Calculated properties

CF3C(O)2CHC(CF3)O* + O* -> CF3C(O)2CC(CF3)O* + OH* on Ir (100) by rev-vdW-DF2 (remark: not checked against measurements) -> ΔE of reaction with adsorbates at infinite separation -0.21 eV
Al(CH3)ClI(ads) → Al(CH3)I(ads) + Cl(ads) on Al-terminated D023-ZrAl3(110) by rev-vdW-DF2 (remark: this method puts whole depositions too far uphill) -> ΔE of reaction with adsorbates at infinite separation -0.04 eV